{"compound": "MoSe2", "system": "two-dimensional structure, +2% in-plane uniaxial strain perpendicular to the shortest lattice vector, other dimensions fixed", "method": "GGA-PBE", "IP [eV]": 5.38}